DFT results

*HCOOH → *COOH + *H on Mo(110) predosed with fluorine to 7.1 atoms nm⁻², 1.12 nm² surface supercell | rev-vdW-DF2 (remark: this method missed its lab check on clean surfaces' barriers; the barrier may be too high, as the path starts above the reactants' lowest state; the layer rearranges into a higher form than its reference, and a lower one may exist; any barrier to entering the layer is left out) | E_TS − E(gas-phase reactant) -0.84 eV
CH₃CH₂OH* → CH₃CH₂O* + H* on EtCp-precovered Ru(0001) (1.9 EtCp/nm²), 1.59 nm² surface supercell | rev-vdW-DF2 (remark: this method missed its lab check on clean surfaces' barriers; any barrier to entering the layer is left out) | E_TS − E(gas-phase reactant) -0.06 eV
the reaction Rh(cod)(Cp)* → Rh(cyclo[CCHCHCHCH])(cod)* + H* on Rh(111) precovered with 5.1 H per nm², 1.57 nm² cell, cod: 1,5-cyclooctadiene | r2SCAN+rVV10//rev-vdW-DF2 (remark: the same calculation in rev-vdW-DF2 missed its lab check on clean surfaces' barriers; the barrier may be too high, as the path starts above the reactants' lowest state; any barrier to entering the layer is left out; the slab's lower magnetic state isn't used) | E_TS − E(gas-phase reactant) -1.35 eV
reaction IrCp(CO)2* → Ir(cyclo[CCHCHCHCH])(CO)2* + H* on Ir(211) | optB88-vdW//rev-vdW-DF2 (remark: the same calculation in rev-vdW-DF2 missed its lab check; it probably has a faster way to split) | E_TS − E(gas-phase reactant) -4.03 eV
the reaction SiBr3I* → SiBr3* + I* on Si-terminated C49-TiSi2(021) (axes a < c < b) | RPBE//rev-vdW-DF2 | E_TS − E(gas-phase reactant) 0.43 eV
loss of hydrogen to the surface, cyclo[CH₂CH₂CH₂CH₂CHCH]* → cyclo[CH₂CH₂CH₂CHCHCH]* + H*, on Ru/Si-terminated CsCl-type RuSi(110) | RPBE//rev-vdW-DF2 | E_TS − E(gas-phase reactant) 1.35 eV
the reaction MoO2Cl2* → MoO2Cl* + Cl* on Si-terminated tetragonal MoSi2(112) precovered with 7.3 H per nm², 1.24 nm² cell | rev-vdW-DF2 (remark: this method missed its lab check on clean surfaces' barriers; the surface itself rearranges; the layer rearranges into a higher form than its reference, and a lower one may exist) | E_TS − E(gas-phase reactant) -2.72 eV | TS energy shift, covered minus clean surface, gas-referenced 0.05 eV